## InTi3 (Pm-3n)
PBEsol results
density of states within about 0.4 eV of the Fermi level: 1.397 states/eV per atom

## NbMo2TiS8 (Imm2), neutral O interstitial defect, 24-atom cell
r2SCAN+D3(BJ) results
density of states within about 0.4 eV of the Fermi level: 0.161 states/eV per atom
spin polarisation near the Fermi level: -7.62 %
net spin moment of the cell: 1.944 μB
largest spin moment on one atom: 0.413 μB

## SnCd3Se4 (P4/mmm), neutral missing Sn atom, 32-atom cell
r2SCAN results
density of states within about 0.4 eV of the Fermi level: 0.144 states/eV per atom

## RuTi2HfO8 (Pmmm), substitutional vanadium impurity at the Ti site (site 2 of 2), 1 in 6
r2SCAN results
remark: not the ground state
density of states within about 0.4 eV of the Fermi level: 0.143 states/eV per atom
spin polarisation near the Fermi level: -59.17 %
net spin moment of the cell: 7 μB
largest spin moment on one atom: 1.255 μB

## Pd3Te4 (C2/m)
r2SCAN+D3(BJ) results
density of states within about 0.4 eV of the Fermi level: 0.409 states/eV per atom

## Ni2Pt2GeSi (P4mm)
HSE06 results
density of states within about 0.4 eV of the Fermi level: 0.109 states/eV per atom

## Mo5Ge3C (P63/mcm), substitutional B impurity at the C site, 1 in 4
LDA results
density of states within about 0.4 eV of the Fermi level: 0.739 states/eV per atom

## Rh2CaP2 (I4/mmm), substitutional As impurity at the P site, 25% As
HSEsol results
density of states within about 0.4 eV of the Fermi level: 0.405 states/eV per atom

## WNb5C2N4 (P3m1), substitutional B impurity at the N site (site 4 of 4), 1 in 16
r2SCAN results
density of states within about 0.4 eV of the Fermi level: 0.339 states/eV per atom

## BaMgIn3 (I4mm), neutral C interstitial, 25-atom cell
TASK results
density of states within about 0.4 eV of the Fermi level: 0.349 states/eV per atom

## PdPt2Sb2 (R-3m), Ga substituting for Sb, 1 in 14
r2SCAN results
density of states within about 0.4 eV of the Fermi level: 0.371 states/eV per atom

## CdSn7O8 (P4mm), Sb substituting for Sn (site 1 of 7), 1 in 14
HSE06+D3(BJ) results
density of states within about 0.4 eV of the Fermi level: 0.115 states/eV per atom

## In3Ir2TiZr2 (Amm2), substitutional Ta impurity at the Zr site, 1 in 6
PBEsol results
density of states within about 0.4 eV of the Fermi level: 0.513 states/eV per atom

## AgSnF6 (P-1), neutral Ag vacancy, 32-atom cell
r2SCAN results
density of states within about 0.4 eV of the Fermi level: 0.348 states/eV per atom

## Ni8YCa3 (Cm), neutral Ca-on-Ni antisite (site 2 of 4), 36-atom cell
r2SCAN+rVV10 results
density of states within about 0.4 eV of the Fermi level: 0.734 states/eV per atom

## gamma-MoC (P-6m2)
AM05 results
density of states within about 0.4 eV of the Fermi level: 0.237 states/eV per atom

## AuPdCs2O4 (Amm2), neutral interstitial Cs, 32-atom cell
r2SCAN+SOC results
density of states within about 0.4 eV of the Fermi level: 0.516 states/eV per atom

## BiSn3Ni12 (P4/mmm), substitutional Zn impurity at the Ni site (site 3 of 5), 2.08% Zn
r2SCAN results
density of states within about 0.4 eV of the Fermi level: 0.607 states/eV per atom

## Pt2Co2SiGe (P4mm), Ni substituting for Co, 25% Ni
r2SCAN+rVV10 results
density of states within about 0.4 eV of the Fermi level: 0.652 states/eV per atom
spin polarisation near the Fermi level: -4.13 %

## Cu3NiCo2 (P3m1)
r2SCAN+rVV10 results
density of states within about 0.4 eV of the Fermi level: 0.685 states/eV per atom
spin polarisation near the Fermi level: -54.56 %
largest spin moment on one atom: 1.961 μB

## Au4RhBa8 (R-3m), neutral Rh-on-Au antisite (site 1 of 2), 26-atom cell
rev-vdW-DF2 results
density of states within about 0.4 eV of the Fermi level: 0.716 states/eV per atom

## Cu3Au-type Ir3V, substitutional In impurity at the Ir site, 1 in 24
optB88-vdW results
density of states within about 0.4 eV of the Fermi level: 0.737 states/eV per atom

## D019 Ir3Mo, substitutional Co impurity at the Ir site, 1 in 18
HSE06 results
density of states within about 0.4 eV of the Fermi level: 0.510 states/eV per atom

## MoSi2C3 (P63mc), neutral missing C atom (next to 3 Mo and 1 Si), 48-atom cell
r2SCAN results
density of states within about 0.4 eV of the Fermi level: 0.314 states/eV per atom